Calculated properties

Crystal	Symmetry	Theory	Result	measured
monoclinic Sn2YNaSe4	C2/m	HSEsol	volume 26.9 Å³/atom	-
hexagonal Mn3CaBa3O9	P-6m2	r2SCAN+U	ΔEf -2.62 eV/atom	-
tetragonal HgTl2F6	P4mm	r²SCAN	ΔEf -1.84 eV/atom	-
trigonal lithium tetrahydridoborate	P31c	r²SCAN	ΔEf -0.34 eV/atom	LiBH4 (Pnma): formation enthalpy -190.8 kJ/mol (298 K)
MgPtBr4	P-42c	HSE	magnetization M 0.00 μB/atom	-
LiCa2F5	C2/c	GGA-PBE	magnetization M 0.00 μB/atom	-
monoclinic Au2NaKO4	C2/m	HSE	K_HSE06 58 GPa; G_HSE06 24 GPa; modulus of elasticity (HSE06) 63 GPa	-
MnSO4	I-4	r2SCAN+U	crystal density 2.41 g/cm^3; decomposition energy ΔEd (compound minus competing phases) 69 meV atom⁻¹	MnSO4 (α, Cmcm): density 3.46 g/cm³ (X-ray density, from lattice constants)
tetragonal MgLaCa2	P4/mmm	r²SCAN	magnetization M 0.12 μB/atom	-
chalcopyrite silver aluminium diselenide	-	HSE	ΔEf -0.77 eV/atom	-
monoclinic Al5Fe2	C2/m	r²SCAN	highest magnetic moment on any atom 1.48 μB; magnetization 0.00 T; abs((N_↑ − N_↓)/(N_↑ + N_↓)) at EF 0.0 %; ferromagnetic stabilization energy relative to the lowest competing magnetic order -47 meV per magnetic atom	-
monoclinic LuNaBr4	P2/c	r2SCAN+rVV10	volume 30.5 Å³/atom	-